Simulation summary

We ran r²SCAN on Ir2BeZn (space group P4/mmm) and found that its magnetization M is 0.0 μB/atom.
When Lu2Pd4ZnSn (space group P4/mmm) is calculated with GGA-PBE, the magnetization M is 0.0 μB/atom.
When monoclinic thionyl fluoride (space group P2_1) is calculated with r2SCAN+rVV10, the magnetization M is 0.0 μB/atom.
We ran r²SCAN on La13Rh4Bi9Te4 (space group R3) and found that its magnetization M is 0.0 μB/atom.
We ran r²SCAN on monoclinic LiCuMnSe2 (space group P2/m) and found that its magnetization M is 0.0 μB/atom.
When rhombohedral LiNiCr(BO3)2 (space group R3) is calculated with r2SCAN+U, the magnetization M is 0.1 μB/atom.
We ran r2SCAN+rVV10 on trigonal Cs3KV2O6F2 (space group P-3m1) and found that its magnetization M is 0.0 μB/atom.
We ran r²SCAN on trigonal Ba2AlRuO6 (space group P-3m1) and found that its magnetization M is 0.0 μB/atom.
When Cs2CaVF6 (space group Fm-3m) is calculated with r2SCAN+U (remark: the magnetic order is undecided), the magnetization M is 0.0 μB/atom.
We ran r²SCAN on hexagonal LuRu3Si2 (space group P6/mmm) and found that its magnetization M is 0.2 μB/atom.
When BaPb2Cl6 (space group P-62c) is calculated with r2SCAN+rVV10, the magnetization M is 0.0 μB/atom.
When triclinic MnWBr4 (space group P1) is calculated with r2SCAN+U+rVV10, the magnetization M is 0.0 μB/atom.
We ran r²SCAN on trigonal Th2CH3 (space group P-3m1) and found that its magnetization M is 0.0 μB/atom.
We ran r2SCAN+rVV10 on orthorhombic Ba2TiS4 (space group Pnma) and found that its magnetization M is 0.0 μB/atom.
We ran r2SCAN+D4 on As2Te2Se (space group R3m) and found that its magnetization M is 0.0 μB/atom.
We ran r2SCAN+U on Na2Mn5O10 (space group C2/m) and found that its magnetization M is 0.3 μB/atom.
We ran r2SCANh on orthorhombic K2PtBi2 (space group Cmcm) and found that its magnetization M is 0.0 μB/atom.
We ran r²SCAN on orthorhombic NaPbLaO4 (space group Pmc2_1) and found that its magnetization M is 0.0 μB/atom.
We ran optB86b-vdW on BaRhSi (space group Pnma) and found that its magnetization M is 0.0 μB/atom.
When monoclinic Cu5V2O10 (space group C2/m) is calculated with r²SCAN, the magnetization M is 0.0 μB/atom.
When NaAu4In4 (space group I4/m) is calculated with r²SCAN, the magnetization M is 0.0 μB/atom.
We ran r2SCAN+D4 on C8H6O4S2 (space group P-1) and found that its magnetization M is 0.0 μB/atom.
When orthorhombic Ba2CdP2 (space group Cmc2_1) is calculated with GGA-PBE, the magnetization M is 0.0 μB/atom.
When CeTh2O6 (space group P-3m1) is calculated with r2SCAN+U, the magnetization M is 0.0 μB/atom.
When orthorhombic rubidium hydroxide (space group Cmc2_1) is calculated with HSE, the magnetization M is 0.0 μB/atom.
We ran GGA-PBE on monoclinic barium gadolinium fluoride (space group C2/c) and found that its magnetization M is 1.0 μB/atom.
When orthorhombic Fe2CoB (space group Pna2_1) is calculated with GGA-PBE, the magnetization M is 1.4 μB/atom.
We ran GGA-PBE on cubic cerium monotelluride (space group Pm-3m) and found that its magnetization M is 0.9 μB/atom.
We ran r2SCAN+rVV10 on cubic ZrNH (space group F-43m) and found that its magnetization M is 0.0 μB/atom.
We ran GGA-PBE on TaBeB (space group P63/mmc) and found that its magnetization M is 0.0 μB/atom.
We ran r²SCAN on trigonal PrMn2Sb3O12 (space group P3) (remark: 4f moments left out; the magnetic order is undecided) and found that its magnetization M is 0.1 μB/atom.
When cubic La3InC (space group Pm-3m) is calculated with r2SCAN+rVV10, the magnetization M is 0.0 μB/atom.